First-principles data

With r2SCAN+rVV10 with HSE06 band edges, we obtain for RuAl(110) on ZrO2(001) (tetragonal zirconia structure) an electron barrier height of 1.40 eV. With r2SCAN with HSE06 band edges, we obtain for V on CdTe(001) (remark: this method failed a lab check: a barrier's change between two contacts on one III–V crystal; this method failed a lab check: a barrier's change between two nitrides or other such compounds on Si or Ge) an electron barrier height of 0.311 eV and a hole barrier height of 0.932 eV. When V on CdTe is measured, the Schottky barrier for holes is 1.07 eV. Calculations on ScSi on ZnSe(110) with r2SCAN with HSE06 band edges (remark: this method failed a lab check: a barrier's change between two contacts on one III–V crystal; this method failed a lab check: a barrier's change between two nitrides or other such compounds on Si or Ge) yield an electron barrier height of 0.390 eV and a hole barrier height of 1.90 eV. With r2SCAN+rVV10 with HSE06 band edges, we obtain for GeS2(001) with an Al(110) overlayer (remark: this method failed a lab check: a barrier's change between two metals on one substrate) an electron barrier height of 1.07 eV and a hole barrier height of 2.39 eV. Calculations on orthorhombic BiVO4(010) with a HfMo2(110) overlayer with r2SCAN+rVV10 with HSE06 band edges (remark: this method failed a lab check: a barrier's change between two metals on one substrate) yield an electron barrier height of 0.359 eV and a hole barrier height of 3.19 eV. With r2SCAN+rVV10 with HSE06 band edges, we obtain for I4/mcm W5Si3(110) on Pbam Bi2Al4O9(010) (remark: this method failed a lab check: a barrier's change between two metals on one substrate) an electron barrier height of 1.55 eV and a hole barrier height of 2.31 eV. With r2SCAN+rVV10 with HSE06 band edges, we obtain for As2Se3(010) with a TaAs(001) overlayer (remark: this method failed a lab check: a barrier's change between two metals on one substrate) an electron barrier height of 0.983 eV and a hole barrier height of 0.981 eV. With r2SCAN+rVV10 with HSE06 band edges, we obtain for the Fe(110)/MoSSe monolayer (S side down) junction (remark: this method failed a lab check: a barrier's change between two contacts, against spectra) an electron barrier height of 0.640 eV and a hole barrier height of 1.31 eV. With r2SCAN+rVV10 with HSE06 band edges, we obtain for CaMoO4(001) with a HfN(100) overlayer (remark: this method failed a lab check: a barrier's change between two metals on one substrate) an electron barrier height of 0.414 eV and a hole barrier height of 4.41 eV. With r2SCAN+rVV10 with HSE06 band edges, we obtain for Ag2BaGeS4(110) with an YCu5(10-10) overlayer (remark: this method failed a lab check: a barrier's change between two metals on one substrate) an electron barrier height of 0.0149 eV and a hole barrier height of 1.61 eV. With r2SCAN+rVV10 with HSE06 band edges, we obtain for Si2CN4(100) with a Pt3Ge2(100) overlayer (remark: this method failed a lab check: a barrier's change between two metals on one substrate) an electron barrier height of 3.61 eV and a hole barrier height of 2.16 eV. Calculations on P6/mmm TaB2(10-12) on Pmn21 Cu2ZnSiS4(110), fit 2 with r2SCAN+rVV10 with HSE06 band edges (remark: this method failed a lab check: a barrier's change between two metals on one substrate) yield an electron barrier height of 1.09 eV and a hole barrier height of 1.61 eV.